Simulation summary

Q: What does PET-OMat-S (machine-learned potential) give for TlZr5 [No. 38]?
A: The B0 is 92 GPa.

Q: What does PET-MAD-S 1.6 (machine-learned potential) give for TaSrBr7 [No. 11]?
A: The B0 is 6 GPa.